DFT results

Q: What does r2SCAN-D4//PBE0-D3(BJ) give for the gas-phase reaction Cu(hfac)2(NCMe) → Cu(hfac)2 + MeCN (NCMe: acetonitrile, hfac: hexafluoroacetylacetonato) (remark: this method missed its lab check)?
A: The bond dissociation enthalpy at 298 K is 44.2 kJ mol⁻¹.

Q: What does ωB97M(2)//PBE0-D3(BJ) give for the gas-phase reaction AsHMe2 → AsMe2 + H?
A: The bond dissociation enthalpy at 298 K is 305.2 kJ mol⁻¹.

Q: What does ωB97M-V//PBE0-D3(BJ) give for the gas-phase reaction SnMe(OMe)3 → SnMe(OMe)2 + OMe (remark: not checked against measurements)?
A: The bond dissociation enthalpy at 298 K is 319.2 kJ mol⁻¹, the free energy change ΔG for the reaction at 298 K, 1 bar is 263 kJ mol⁻¹, the free energy change ΔG for the reaction at 500 K, 1 bar is 223 kJ mol⁻¹ and the free energy change ΔG for the reaction at 700 K, 1 bar is 185 kJ mol⁻¹.

Task: estimate the CCSD(T)//PBE0-D3(BJ) result for the gas-phase reaction GaMe2(hfac) → GaMe2 + hfac (hfac: hexafluoroacetylacetonato) (remark: not checked against measurements).
Answer: bond dissociation enthalpy at 298 K 480.7 kJ mol⁻¹

Q: What does ωB97M(2)//PBE0-D3(BJ) give for the gas-phase reaction Ba(guan)2 → Ba(guan) + guan (guan: N,N'-diisopropyl-2-dimethylamidoguanidinato) (remark: not checked against measurements)?
A: The bond dissociation enthalpy at 298 K is 378.8 kJ mol⁻¹.

Task: estimate the ωB97M-V//PBE0-D3(BJ) result for the gas-phase reaction ReO3(OtBu) → ReO3 + OtBu (remark: not checked against measurements).
Answer: bond dissociation enthalpy at 298 K 406.9 kJ mol⁻¹, free energy change ΔG for the reaction at 298 K, 1 bar 353 kJ mol⁻¹, free energy change ΔG for the reaction at 500 K, 1 bar 314 kJ mol⁻¹ and free energy change ΔG for the reaction at 700 K, 1 bar 275 kJ mol⁻¹

Q: What does r2SCAN-D4//PBE0-D3(BJ) give for the gas-phase reaction LaCp3(NH3) → LaCp3 + NH3 (remark: not checked against measurements)?
A: The bond dissociation enthalpy at 298 K is 76.0 kJ mol⁻¹.

Task: estimate the r2SCAN-D4//PBE0-D3(BJ) result for the gas-phase reaction Mg(acac)2(NH2Me) → Mg(acac)2 + MeNH2 (acac: acetylacetonato) (remark: not checked against measurements).
Answer: bond dissociation enthalpy at 298 K 62.8 kJ mol⁻¹

Task: estimate the ωB97M-V//PBE0-D3(BJ) result for the gas-phase reaction B(OSiMe3)3 → B(OSiMe3)2 + OSiMe3 (remark: not checked against measurements).
Answer: bond dissociation enthalpy at 298 K 633.5 kJ mol⁻¹, free energy change ΔG for the reaction at 298 K, 1 bar 567 kJ mol⁻¹, free energy change ΔG for the reaction at 500 K, 1 bar 519 kJ mol⁻¹ and free energy change ΔG for the reaction at 700 K, 1 bar 471 kJ mol⁻¹

Task: estimate the ωB97M(2)//PBE0-D3(BJ) result for the gas-phase reaction WOF4(NMe3) → WOF4 + NMe3 (remark: this method missed its lab check).
Answer: bond dissociation enthalpy at 298 K 120.0 kJ mol⁻¹

Q: What does PBE0-D3(BJ) give for the gas-phase reaction Ga(SMe)3 → Ga(SMe)2 + SMe (remark: not checked against measurements)?
A: The bond dissociation enthalpy at 298 K is 317.8 kJ mol⁻¹ and the entropy of reaction, ΔS_rxn (T = 298 K, P = 1 bar) is 183 J/(mol K).

Task: estimate the PBE0-D3(BJ) result for the gas-phase reaction HfF3Cl → HfF3 + Cl (remark: not checked against measurements).
Answer: bond dissociation enthalpy at 298 K 503.6 kJ mol⁻¹ and entropy of reaction, ΔS_rxn (T = 298 K, P = 1 bar) 133 J/(mol K)

Task: estimate the ωB97M-V//PBE0-D3(BJ) result for the gas-phase reaction Zr(CF3)(NMe2)3 → Zr(NMe2)3 + CF3 (remark: not checked against measurements).
Answer: bond dissociation enthalpy at 298 K 348.7 kJ mol⁻¹, free energy change ΔG for the reaction at 298 K, 1 bar 295 kJ mol⁻¹, free energy change ΔG for the reaction at 500 K, 1 bar 257 kJ mol⁻¹ and free energy change ΔG for the reaction at 700 K, 1 bar 219 kJ mol⁻¹

Q: What does ωB97M-V//PBE0-D3(BJ) give for the gas-phase reaction HfCl3(Me-amd) → HfCl3 + Me-amd (Me-amd: N,N'-dimethylacetamidinato) (remark: not checked against measurements; unsure, as CCSD(T) disagrees)?
A: The bond dissociation enthalpy at 298 K is 491.6 kJ mol⁻¹, the free energy change ΔG for the reaction at 298 K, 1 bar is 441 kJ mol⁻¹, the free energy change ΔG for the reaction at 500 K, 1 bar is 404 kJ mol⁻¹ and the free energy change ΔG for the reaction at 700 K, 1 bar is 368 kJ mol⁻¹.

Q: What does PBE0-D3(BJ) give for the gas-phase reaction Zr(MeCp)Me3 → Zr(MeCp)Me2 + Me (remark: not checked against measurements)?
A: The bond dissociation enthalpy at 298 K is 293.7 kJ mol⁻¹ and the entropy of reaction, ΔS_rxn (T = 298 K, P = 1 bar) is 164 J/(mol K).

Q: What does PBE0-D3(BJ) give for the gas-phase reaction HfCl(OH)3 → HfCl(OH)2 + OH (remark: not checked against measurements)?
A: The bond dissociation enthalpy at 298 K is 528.5 kJ mol⁻¹ and the entropy of reaction, ΔS_rxn (T = 298 K, P = 1 bar) is 150 J/(mol K).